Calculations on InSb (R-3m) with r2SCAN+rVV10 yield a density of 5.79 g/cm3, an energy relative to competing phases of 109 meV/atom, a cohesive energy of the solid of 2.81 eV/atom and a density of states at the Fermi energy of 0.39 per eV per atom. Experiment gives InSb (cubic, F-43m) a density of 5.775 g/cm³ (300 K). Experiment gives InSb (zincblende, F-43m) a cohesive energy of 2.8 eV per atom.

With DFT-r2SCAN, we obtain for In4SiS8 (F-43m) a density of 4.25 g/cm3 and a cohesive energy of the solid of 3.52 eV/atom.

Calculations on PtGeSb (P213) with DFT-r2SCAN yield a density of 10.43 g/cm3, an energy relative to competing phases of 115 meV/atom, a cohesive energy of the solid of 4.39 eV/atom and a density of states at the Fermi energy of 0.61 per eV per atom.

Calculations on the Zr-Cu-Ga compound ZrCuGa (F-43m) with DFT-r2SCAN yield a density of 7.06 g/cm3, an energy relative to competing phases of 62 meV/atom, a cohesive energy of the solid of 4.59 eV/atom and a density of states at the Fermi energy of 0.02 per eV per atom.

With DFT-r2SCAN, we obtain for PrIr4Hg2B2 (P6/mmm) a density of 14.78 g/cm3, an energy relative to competing phases of 48 meV/atom and a density of states at the Fermi energy of 0.36 per eV per atom.

Calculations on the Pa-Ru-In compound PaRu2In (Fm-3m) with r2SCAN+rVV10 yield a density of 12.47 g/cm3, an energy relative to competing phases of 79 meV/atom, a cohesive energy of the solid of 6.09 eV/atom and a density of states at the Fermi energy of 0.31 per eV per atom.

With r2SCAN+rVV10, we obtain for NbMo2O8F (P21/m) a density of 4.81 g/cm3, an energy relative to competing phases of 38 meV/atom and a cohesive energy of the solid of 5.93 eV/atom.

With DFT-r2SCAN, we obtain for Cu3InGa7AlAs6S6 (Pmm2) a density of 4.82 g/cm3, an energy relative to competing phases of 30 meV/atom and a cohesive energy of the solid of 3.60 eV/atom.

Calculations on PbCu16Ga16Se16S15 (P2) with r2SCANh yield a density of 5.19 g/cm3 and an energy relative to competing phases of 41 meV/atom.

Calculations on the cesium gallium telluride CsGaTe2 (C2/c) with DFT-r2SCAN yield a density of 4.52 g/cm3, an energy relative to competing phases of 23 meV/atom and a cohesive energy of the solid of 2.90 eV/atom.

Calculations on NbSCl (Pmmn) with vdW-DF3-opt2 yield a density of 4.61 g/cm3, an energy relative to competing phases of 69 meV/atom and a density of states at the Fermi energy of 0.40 per eV per atom.

Calculations on the La-Pd-Al compound La2Pd2Al (Immm) with DFT-r2SCAN yield a density of 7.39 g/cm3, an energy relative to competing phases of 21 meV/atom, a cohesive energy of the solid of 4.75 eV/atom and a density of states at the Fermi energy of 0.70 per eV per atom.

With DFT-r2SCAN, we obtain for Rb6OCl4 (R-3c) a density of 3.05 g/cm3, an energy relative to competing phases of -8 meV/atom and a cohesive energy of the solid of 3.06 eV/atom.

Calculations on BWO (Bi2WO6) (Pca21) with DFT-r2SCAN yield a density of 9.28 g/cm3, an energy relative to competing phases of -44 meV/atom and a cohesive energy of the solid of 5.13 eV/atom. Experimentally, it has a density of 9.5 g/cm³.

With r2SCAN+rVV10, we obtain for the mercury beryllium sulfide HgBeS2 (I-42d) a density of 5.99 g/cm3, an energy relative to competing phases of 41 meV/atom and a cohesive energy of the solid of 3.39 eV/atom.

Calculations on AlSi3N (Cc) with DFT-r2SCAN yield a density of 2.60 g/cm3, an energy relative to competing phases of 540 meV/atom and a cohesive energy of the solid of 4.59 eV/atom.